First-principles data

Calculations on a defect pair of a W atom occupying a Hf lattice site and a Ca atom occupying a Hf lattice site in monoclinic HfO2 (P21/c) (charge -2, spin 1, about C1 symmetry, nucleus: Hf with 7 O at 2.04 to 2.24 Å, 3.4 Å from the atom with the most spin) with DD-PBE0 on HSE06 geometries (remark: hardly checked against measurements for such a metal; the isotropic part lacks core polarization) yield an isotropic ¹⁷⁷Hf hyperfine coupling a of 8.34 MHz and an axial ¹⁷⁷Hf hyperfine coupling b (A∥ = a + 2b) of 0.25 MHz.

Calculations on F on O's site next to Y on Zr's site in HfZrO4 (Pc) (polar orthorhombic phase, Hf and Zr in alternate (001) planes, charge +1, spin 1/2, on the O site with 1 Hf and 2 Zr at a mean 2.11 Å, about C1 symmetry, nucleus: Hf with 7 O at 2.04 to 2.22 Å, 2.17 Å from the atom with the most spin) with r2SCAN on HSE06 geometries (remark: a lower, rearranged state exists; the isotropic part lacks core polarization) yield an isotropic ¹⁷⁷Hf hyperfine coupling a of -19.1 MHz and an axial ¹⁷⁷Hf hyperfine coupling b (A∥ = a + 2b) of -0.59 MHz.